Simulation summary

gaseous HfF2(NMe2)2 (name: bis(dimethylamido)difluorohafnium) was studied in ωB97X-D3(BJ), where its ZPVE equals 4.562 eV. Within transition-state theory with Eckart tunneling on r²SCAN-D4//ωB97X-D3(BJ), the gas-phase protolysis Co(acac)2 + HCl → Co(acac)Cl + Hacac (Hacac: acetylacetone (enol), acac: acetylacetonate) (remark: the same calculation in ωB97M-V missed its lab check on rates) is found to have a log₁₀[k∞(100 °C)/(cm³ molec⁻¹ s⁻¹)] of -13.0, a log₁₀[k∞(200 °C)/(cm³ molec⁻¹ s⁻¹)] of -12.9, a log₁₀[k∞(300 °C)/(cm³ molec⁻¹ s⁻¹)] of -12.8 and a log₁₀[k∞(400 °C)/(cm³ molec⁻¹ s⁻¹)] of -12.8. The impurity-diffusion jump of one rhodium atom into a neighboring ruthenium vacancy in Ru (space group P63/mmc) (migration path of 2.7 Å, initial-to-final site vector (1, 1, 0) in crystal coordinates) was studied in RPBE (remark: not checked against measurements), where its migration energy Em equals 2.04 eV. Within r²SCAN-D4//ωB97X-D3(BJ), the gas-phase dissociative electron attachment e⁻ + InMe2(OSiMe3) → InMe2⁻ + OSiMe3 (remark: not checked against measurements) is found to have a thermochemical threshold at 0 K of 2.82 eV. a free pair of neutral boron and arsenic atoms (lowest-lying electronic state obtained) was studied in scalar-relativistic r²SCAN, where its highest occupied molecular orbital energy at a separation of 0.8 Å equals -7.57 eV, its highest occupied molecular orbital energy at a separation of 0.9 Å equals -7.55 eV, its highest occupied molecular orbital energy at a separation of 1 Å equals -7.66 eV, its highest occupied molecular orbital energy at a separation of 1.1 Å equals -7.87 eV, its highest occupied molecular orbital energy at a separation of 1.2 Å equals -7.72 eV and its highest occupied molecular orbital energy at a separation of 1.3 Å equals -7.31 eV. Sb on Si's site next to interstitial Cl in diamond cubic Si (space group Fd-3m) (charge 0, atom: Cl with 1 Si at 2.08 Å and 1 Sb at 2.69 Å, part of the defect) was studied in r²SCAN ΔSCF (remark: such values missed their lab check, which had only other elements; one k-point can split like atoms by about 0.3 eV), where its Cl 2p core-level binding energy shift relative to interstitial Cl in charge state +1 equals -1.47 eV, its initial-state contribution to the Cl 2p core-level shift relative to interstitial Cl in charge state +1 equals -1.51 eV and its final-state screening term in ΔEB(Cl 2p) relative to Cl_i(q = +1) equals 0.04 eV. A Zn atom (bonded to 5 O; 3.77 Å from the defect) at interstitial H (charge -1; as H on metal; nearest metals Ga at 1.6 Å, Zn at 2.5 Å, Ga at 2.7 Å, In at 2.9 Å and In at 3.3 Å) in amorphous mixed oxide of indium, gallium and zinc in the atomic proportions 1:4:1 was studied in HSE06 on r²SCAN geometries (remark: such values missed their lab check; a learned potential made the glass; usually not the lowest form at this charge), where its C_Q(⁶⁷Zn) equals 24.8 MHz. the reaction Ir(CH3NC(CH3)NCH2)* → Ir* + CH3NC(CH3)NCH2* on Al/Ir-terminated IrAl(110) was studied in rev-vdW-DF2 (remark: this method puts whole depositions too far uphill), where its ΔE_rxn (species adsorbed separately) equals 0.05 eV. Within a mean-field microkinetic model on r²SCAN+rVV10//rev-vdW-DF2 (worse than guessing on published processes), three-step thermal ALD of Ir on Ir(111) ([Ir(cod)(EtCp)] → O2 → H2) (doses: 10 Pa for 2 s then 100 Pa for 10 s then 100 Pa for 10 s, with 5 s purges, cod: 1,5-cyclooctadiene) (remark: this model missed its lab check; the model has no sink for the precursor's carbon, so any that stays limits growth; no growth of Ir; that may be false, as this functional puts deposition too far uphill) is found to have a net Ir GPC at 100 °C of 0.00 atoms/nm² and a net Ir GPC at 300 °C of 0.040 atoms/nm². a free pair of neutral aluminum and tantalum atoms (pair energy minus the sum of the isolated-atom energies, lowest state found) was studied in scalar-relativistic LDA (remark: not checked against measurements; lacks spin-orbit coupling, which matters here), where its V(r = 0.9 Å) equals 172.2 eV, its V(r = 1 Å) equals 111.6 eV, its V(r = 1.1 Å) equals 71.34 eV, its V(r = 1.2 Å) equals 45.73 eV, its V(r = 1.3 Å) equals 29.47 eV and its V(r = 1.4 Å) equals 18.89 eV. Within r²SCAN+rVV10, a shorted capacitor of polar (Pca21) Hf0.5Zr0.5O2 (001) between Re(0001) electrodes (8 cation planes thick, ordered alloy, hcp Re strained to fit the film, abrupt single-domain model, polarization counted from cubic fluorite, planes counted from the interface that the polarization points away from) (remark: not checked against measurements; the electrode is strained by up to 5.5%) is found to have a PDOS of cation plane 7 at the Fermi level of 0.0054 per eV per cation and a PDOS of cation plane 8 at the Fermi level of 0.14 per eV per cation. a Pca2_1 Hf0.5Zr0.5O2 (111) slab in vacuum (2 cation layers) (polarization along c, alternating Hf and Zr planes, 4 O per 45 Å² cell on each surface replaced by 2 F each) was studied in LDA on r²SCAN+rVV10 geometries (remark: not checked against measurements), where its bulk energy of the parent phase with respect to monoclinic P21/c bulk equals 43.3 meV per cation. Within DD-PBE0, self-trapped holes (a peroxide at charge +2) in amorphous In-Zn oxide (In:Zn = 5:1) (on atoms within a few Å of an O site at the top of the valence band, originally bonded to Zn at 1.87 Å, Zn at 1.88 Å, In at 2.07 Å) (remark: a learned potential made the glass; not checked against measurements, and a related check on crystals missed; a single hole may be bound too weakly; one site in one model) is found to have a charge-state transition level (+2/+1) under the CBM of 1.16 eV, a charge-state transition level (+1/0) under the CBM of 1.61 eV, a charge-state transition level (+2/+1) referenced to the VBM of 1.38 eV and a charge-state transition level (+1/0) referenced to the VBM of 0.93 eV. Within ωB97X-D3(BJ), gaseous IrMeCl2⁺ (quartet, cation of: dichloro(methyl)iridium) (remark: a ground state's spin is unsure) is found to have a q_Hirshfeld(Ir) of 0.63 e, a Hirshfeld charge of the methyl ligand of 0.20 e, a Hirshfeld (stockholder) charge of each Cl atom of 0.09 e, a spin population (Hirshfeld) of the iridium atom of 2.11, a Hirshfeld spin on the Me ligand of 0.03 and a spin population (Hirshfeld) of each chlorine atom of 0.43. An O atom (bonded to 3 In and 1 Ga; 2.59 Å from the defect) at an O vacancy holding one H (charge -1; as H on metal; the missing O was bonded to 1 In, 2 Ga and 1 Zn; nearest metals Ga at 1.8 Å, In at 2.0 Å, In at 2.2 Å, Zn at 2.5 Å and In at 3.2 Å) in amorphous mixed oxide of indium, gallium and zinc in the atomic proportions 1:2:1 was studied in r2SCAN meta-GGA (remark: not checked against measurements; a learned potential made the glass; the structure isn't a minimum in HSE06; metals trap two of the electrons, and in HSE06 such forms are almost never as stable as charge +1; without the cell's charged background, about 0.2 eV higher per unit of positive charge; with the core hole its sign may differ), where its O 1s BE shift (initial state only) vs. mean O BE of the defect-free film equals 0.77 eV and its initial-state O 1s core-level binding energy shift relative to the same atom in the defect-free structure equals 0.01 eV. Within rev-vdW-DF2, gaseous Hf(acac)3(OiPr) (from the crystal with space group Pna21, 4 formula units per primitive cell, hypothetical packing copied from the Zr analogue) is found to have a net dipole moment of 2.64 D and an average hafnium–oxygen bond length of 2.133 Å. An O atom (bonded to 2 In and 2 Ga; 3.29 Å from the defect) at an O vacancy holding two H (charge +2; as one H on metal and a hydroxyl; the missing O was bonded to 1 In and 2 Ga; nearest metals Ga at 1.8 Å, In at 2.1 Å, Ga at 2.2 Å, In at 3.3 Å and Ga at 3.6 Å) in amorphous ternary oxide containing indium and gallium in a mole ratio of 1 to 2 was studied in r2SCAN meta-GGA (remark: not checked against measurements; a learned potential made the glass; the structure isn't a minimum in HSE06; without the cell's charged background, about 0.2 eV higher per unit of positive charge; with the core hole its sign may differ), where its O 1s BE shift (initial state only) vs. mean O BE of the defect-free film equals 0.52 eV and its initial-state O 1s core-level binding energy shift relative to the same atom in the defect-free structure equals 0.02 eV. Within r²SCAN-D4/SMD//B3LYP-D4, aqueous-phase Si–N bond scission via acidic hydrolysis with H3O⁺ at the Si(OH)2-NH site of a Si(OH)2NH(SiH2NH)2 ring cluster representing silicon nitride (microsolvated by 3 extra waters, 1 mol/L etchant, associative route) (remark: this method missed its lab check) is found to have a Gibbs free energy of the reactant complex relative to the separated reactants at 25 °C of 15.7 kJ/mol, a Gibbs free energy of the first transition state (Si-O bond formation) relative to the separated reactants at 25 °C of 34.9 kJ/mol, a Gibbs free energy of the first intermediate (adduct) relative to the separated reactants at 25 °C of 22.0 kJ/mol, a free energy of intermediate 2 (an adduct) with respect to the isolated reactants at 25 °C of 36.2 kJ/mol and a ΔG of the product complex vs. separated reactants (25 °C) of -50.6 kJ/mol. Within ωB97M-V//r²SCAN+rVV10, the ligand transfer F* + AlH(CH3)2 → H* + AlF(CH3)2, which hands H to a top Zn atom (originally bonded to 4 F and 1 O) on fluorinated wurtzite ZnO(10-10), with 11.9 F per nm² (1.34 nm² cell) (remark: not checked against measurements; the surface is metastable, as it has a lower form) is found to have a reaction energy from the separated reactants to the separated products, in the surface's lowest form found of -0.84 eV. Within ωB97M-V/SMD//B3LYP-D4, Si-Ge bond oxidation in an aqueous medium with HO2⁻ as the oxidant (SiGe represented by a SiH2F-GeH3 cluster) (3 extra explicit H2O, [etchant] = 1 M, multistep oxidation pathway) (remark: this method missed its lab check) is found to have a Gibbs free energy of the reactant complex relative to the separated reactants at 25 °C of 23.0 kJ/mol, a ΔG(separated reactants → intermediate adduct) at 25 °C of -38.5 kJ/mol, a ΔG(TS2) vs. separated reactants (Ge–O forming, Si–Ge and O–O breaking, 25 °C) of -2.2 kJ/mol and a ΔG of the product complex vs. separated reactants (25 °C) of -476.0 kJ/mol. Within rev-vdW-DF2//r²SCAN+rVV10, HF adsorbed on 4H-SiC(0001), with one H on each top Si atom (coverage 1.02 per nm², intact) (remark: not checked against measurements) is found to have an adsorbate binding energy Eb (more negative = stronger binding) of -0.10 eV. a Pca2_1 HfO2 (111) slab in vacuum (5 cation layers) (polar along c, each face carrying 3 NH3 per 45 Å² surface cell) was studied in r²SCAN on r²SCAN+rVV10 geometries (remark: not checked against measurements; sensitive to the arrangement of H), where its electron potential energy in vacuum outside the positive polar surface minus that outside the negative one equals -1.60 eV. Within harmonic transition-state theory on optB88-vdW//rev-vdW-DF2, C2H5* → C2H4* + H* on Si-precovered Co/Si-terminated CoSi(100) (15.4 Si/nm²) (cell cross-section 1.17 nm^2) (remark: the same calculation in rev-vdW-DF2 missed its lab check on clean surfaces' barriers; the surface itself rearranges; the layer rearranges into a higher form than its reference, and a lower one may exist) is found to have a log10 k_fwd (s⁻¹) at 200 °C of -3.7, a log10 k_fwd (s⁻¹) at 300 °C of -0.8, a log10 k_fwd (s⁻¹) at 400 °C of 1.2 and a lg(k_rev/s⁻¹) at 300 °C, site-normalised, unit coverages of -2.1. V_O + 2 H near the a-Al2O3/a-In3GaZn2O8 interface (a-In3GaZn2O8 side of interface 2, d = 6.7 Å) was studied in HISS (remark: one site in one model; the defect moves or rebonds away from this site; a lower structure may be missing; the passivant doesn't stay bonded at the defect; not checked against measurements), where its binding energy against dissociation into 2 free H atoms (positive = bound), with charge +2 conserved equals 4.65 eV and its total energy gain from adding 2 free H atoms, with the Fermi level at the bottom of the conduction band of amorphous In3GaZn2O8 equals 4.65 eV. Within rev-vdW-DF2, Ni(cyclo[CCHCHCHCH])(CH2CHCH2) adsorbed on Al/Ni-terminated NiAl(110) precovered with 12.8 Al per nm² (cell cross-section 0.94 nm^2) (remark: the surface itself rearranges; an adsorbed state may be short-lived) is found to have a smallest bond length between Ni of the adsorbate and Al of the surface of 2.48 Å, a smallest bond length between C of the adsorbate and Al of the surface of 2.03 Å, a longest Ni-C bond length in the adsorbate of 2.32 Å and a longest C-C bond length in the adsorbate of 1.47 Å. Within ωB97X-D3(BJ), the gas-phase addition VOCl3 + H2O → V(OH)2Cl3 is found to have an activation entropy at 298 K and 1 bar relative to the separated reactants on the singlet surface of -147.4 J/(mol K) and a ΔE_ZPE (singlet TS minus separated reactants) of -0.9 kJ/mol. breakdown of Al(CH3)3 already adsorbed on Al-terminated θ-CuAl2(001) into co-products Al(CH3)2* and CH3* was studied in RPBE//rev-vdW-DF2, where its activation energy from the adsorbed reactant equals 0.29 eV and its apparent activation barrier, referenced to the gas-phase reactant equals 0.08 eV. Within B3LYP-D4/C-PCM with 12 explicit outer waters, [Ga(H3SiO4)(OH)(H2O)4]⁺(aq) (octahedral, singlet, ligand bound by 1 O, protonated at O ×3; ligand, in any protonation state: silicate) is found to have an average Ga–O(ligand) bond length of 1.924 Å, an average Ga–OH bond length of 1.909 Å, a mean Ga–O(H2O) bond length of 2.063 Å, a nHB donated to outer-shell waters of 10 and a number of hydrogen bonds donated to the solute by outer-shell water molecules of 4. the gas-phase dissociative electron attachment e⁻ + SnCl4(NMe3) → SnCl3(NMe3) + Cl⁻ was studied in B2GP-PLYP-D3(BJ)//ωB97X-D3(BJ) (remark: not checked against measurements), where its thermochemical threshold at 0 K equals -0.23 eV. The band of the antisymmetric N-H stretch of weakly hydrogen-bonded NH2 bonded to Si (2 modes per cell) at the reacting site after the step N-H* + Hf(MeCp)2Me(OMe) → N-Hf(MeCp)2(OMe)* + CH4 on β-Si3N4(0001) surface terminated with 6.0 NH2 and 6.0 NH per nm² (supercell cross-section 1.5 nm²) was studied in GGA-PBEsol (remark: not checked against measurements; the product may have lower forms), where its infrared intensity per cell for polarization perpendicular to the surface equals 44 km/mol. Randomly distributed substitutional Al on Ti sites in TiAl (space group P4/mmm) (11.8 defects per 100 lattice sites, i.e. 24% of the Ti sublattice) was studied in r²SCAN on PBEsol geometries, where its approximate percentage of the projected density of states at EF on Ti atoms equals 94 % and its approximate percentage of the projected density of states at EF on Al atoms equals 6 %. Within ωB97X-D3(BJ), gaseous SiClBr2 (name: dibromochlorosilyl radical) is found to have a vibrational wavenumber in the harmonic approximation (mode 1 out of 6, lowest first) of 110 cm-1, a vibrational wavenumber in the harmonic approximation (mode 2 out of 6, lowest first) of 133 cm-1, a vibrational wavenumber in the harmonic approximation (mode 3 out of 6, lowest first) of 192 cm-1, a vibrational wavenumber in the harmonic approximation (mode 4 out of 6, lowest first) of 387 cm-1, a vibrational wavenumber in the harmonic approximation (mode 5 out of 6, lowest first) of 493 cm-1 and a vibrational wavenumber in the harmonic approximation (mode 6 out of 6, lowest first) of 578 cm-1.